{"compound": "La6In2Sb", "system": "(10-10) film, about 8 Å thick (on the ordered crystal's own axes)", "method": "HSE06", "calculated band gap [eV]": 0.00}
{"compound": "PtSnNb₂S₈", "space_group": "Pm", "system": "freestanding sheet, 2 ML", "method": "LDA", "calculated band gap [eV]": 0.00}
{"compound": "Co2Fe", "space_group": "I4/mcm", "system": "(101) surface, 3.4 Å film", "method": "PBEsol+DMFT", "calculated band gap [eV]": 0.00}
{"compound": "LaPtAuSi2", "space_group": "P4/nmm", "system": "(100) surface, 6.5 Å film", "method": "HSE06", "calculated band gap [eV]": 0.00}
{"compound": "CuAgGa₂Se₄", "space_group": "I4̄", "method": "HSE06", "calculated band gap [eV]": 1.38}
{"compound": "Al8Si", "space_group": "I4/mmm", "system": "(101) surface, 14.4 Å film", "method": "HSE12", "calculated band gap [eV]": 0.00}
{"compound": "YRhZn(101̄0) surface", "space_group": "P6̄2m", "system": "film thickness 6.1 Å", "method": "r²SCAN+rVV10", "calculated band gap [eV]": 0.00}
{"compound": "PdGa3Sn", "space_group": "P21/m", "system": "(010) surface, 5.8 Å film", "method": "r2SCAN", "calculated band gap [eV]": 0.00}
{"compound": "Y₃ScO₆", "space_group": "R3̄", "method": "HSE06", "calculated band gap [eV]": 6.20}
{"compound": "Hf₂TaNbGe₂(100) surface", "space_group": "Immm", "system": "film thickness 3.8 Å", "method": "HSE06", "calculated band gap [eV]": 0.00}
{"compound": "BaCaZnAs₂(110) surface", "space_group": "Cmc2₁", "system": "film thickness 12.5 Å", "method": "HSEsol", "calculated band gap [eV]": 1.42}
{"compound": "Ni₇RhPd₂", "space_group": "C2", "method": "PBEsol+DMFT", "calculated band gap [eV]": 0.00}